Computed values

- Gd3YFe4O12 (Pm): r²SCAN+U effective electron mass in the c direction 2.6 m_e, effective mass of electrons along the crystallographic a axis 8.1 m_e, effective electron mass in the b direction 9.3 m_e
- SrPt(BO3)2 (R-3): r²SCAN effective mass of conduction electrons within the a–b plane 2.3 m_e, effective electron mass in the c direction 3.8 m_e
- K4BiIn3O8 (R-3m): r²SCAN effective mass of conduction electrons within the a–b plane 0.50 m_e, effective electron mass in the c direction 0.64 m_e
- Rb2CrCl3F (Immm): r²SCAN+U+rVV10 effective electron mass in the b direction 2.1 m_e, effective mass of electrons along the crystallographic a axis 2.8 m_e, effective electron mass in the c direction 9.8 m_e